Simulation summary

* Na2NiCoO4 (sodium nickel cobalt oxide) (space group P2/m): r2SCAN bulk modulus K 145 GPa
* Cd2Sc2O5 (cadmium scandium oxide) (space group C2/m): r2SCAN heat of formation -2.67 eV atom⁻¹
* Sc3MoN5 (scandium molybdenum nitride) (space group P2/m): r2SCAN D_calc 4.56 g/cc, energy above the lowest-energy combination of other phases 114 meV atom⁻¹, atomization energy per atom 6.12 eV atom⁻¹, DOS(EF) 0.08 per eV per atom
* Ta3Co5B2 (tantalum cobalt boride) (space group P4/mbm), double counting: fixed, bands: pbesol, kelvin: 600: PBEsol+DMFT at 600 K with a fixed double counting, paramagnetic DMFT spectral gap in the paramagnetic state 0.0 eV, ratio of the DMFT effective mass to the band mass 1.57, coefficient of the T-linear electronic heat capacity per formula unit in DMFT 50.5 mJ/(mol K²), largest dynamically screened local magnetic moment along a single axis in the paramagnetic phase (DMFT) 0.46 Bohr magnetons, highest DMFT-calculated instantaneous local moment along the quantization axis 1.49 Bohr magnetons
* Ag2HfVO5 (space group Pbcn): r2SCAN+U D_calc 5.96 g/cc, energy above the lowest-energy combination of other phases 128 meV atom⁻¹
* CuCoO(AsO4) (space group P-1): r2SCAN+U+rVV10 maximum magnetic moment on an individual atom 1.91 Bohr magnetons, μ0M 0.00 T, energy of the lowest non-ferromagnetic order relative to the ferromagnetic state -10 meV per magnetic atom
* Al2Nb6O11 (aluminum niobium oxide) (space group C2/m), no spin: r2SCAN+U V/N 11.9 Å³/atom
* ScTiSi (space group I4/mmm): r2SCAN maximum magnetic moment on an individual atom 0.84 Bohr magnetons, μ0M 0.33 T, magnitude of the spin polarisation of the Fermi-level density of states 24 %, energy of the lowest non-ferromagnetic order relative to the ferromagnetic state 25 meV per magnetic atom
* Au-Ga-Al compound Au3Ga4Al2 (space group Immm), (1 0 1) slab: r2SCAN electron work function 4.44 eV
* Ti-Mn-Al compound Ti2Mn3Al (space group P6_3/mmc), (21-30) slab: r2SCAN surface energy σ 2.08 J/m2
* TaSi (tantalum silicide) (space group Pnma): r2SCAN D_calc 11.25 g/cc, energy above the lowest-energy combination of other phases 62 meV atom⁻¹, atomization energy per atom 6.83 eV atom⁻¹, DOS(EF) 0.21 per eV per atom
* Li4Hg2O3 (space group P4/mmm): r2SCAN V/N 13.5 Å³/atom
* La3Y2Si5 (lanthanum yttrium silicide) (space group Cmcm): r2SCAN maximum magnetic moment on an individual atom 0.09 Bohr magnetons, μ0M 0.00 T, magnitude of the spin polarisation of the Fermi-level density of states 0.00 %, energy of the lowest non-ferromagnetic order relative to the ferromagnetic state -8 meV per magnetic atom
* VW4Si3 (vanadium tungsten silicide) (space group I4/mcm): r2SCAN bulk modulus K 277 GPa
* ScInSe3 (space group P63mc): r2SCAN+rVV10 theoretical minimum direct band gap 1.36 eV
* In-Al-Bi compound InAlBi2 (space group P2/m): r2SCAN+rVV10 D_calc 6.93 g/cc, energy above the lowest-energy combination of other phases 73 meV atom⁻¹, atomization energy per atom 2.82 eV atom⁻¹, DOS(EF) 0.02 per eV per atom
* Mn2FeMoO6 (manganese iron molybdenum oxide) (space group P1): r2SCAN+U magnetic moment 0.60 μB per atom
* EuPtTiTe5 (europium platinum titanium telluride) (space group P2_1/m): r2SCAN V/N 29.6 Å³/atom
* LaTiN2 (lanthanum titanium nitride) (space group P4/nmm), double counting: following, bands: pbesol, kelvin: 600: PBEsol+DMFT at 600 K, paramagnetic DMFT spectral gap in the paramagnetic state 0.0 eV, ratio of the DMFT effective mass to the band mass 1.00, coefficient of the T-linear electronic heat capacity per formula unit in DMFT 2.7 mJ/(mol K²), largest dynamically screened local magnetic moment along a single axis in the paramagnetic phase (DMFT) 0.10 Bohr magnetons, highest DMFT-calculated instantaneous local moment along the quantization axis 1.35 Bohr magnetons
* MgGa4O2 (magnesium gallium oxide) (space group C2/m), no spin: r2SCAN heat of formation -1.11 eV atom⁻¹
* LaCuSiTe4 (space group Cmm2): r2SCAN+rVV10 V/N 30.5 Å³/atom
* Ir-Fe-Al compound Ir2FeAl (space group Fm-3m): r2SCAN V/N 13.5 Å³/atom
* Sr2MoOS3 (space group Cmcm): r2SCAN V/N 20.9 Å³/atom
* MnNiZn2Ge2 (manganese nickel zinc germanide) (space group P-4m2): r2SCAN maximum magnetic moment on an individual atom 3.17 Bohr magnetons, μ0M 0.00 T, magnitude of the spin polarisation of the Fermi-level density of states 0.00 %, energy of the lowest non-ferromagnetic order relative to the ferromagnetic state -75.5 meV per magnetic atom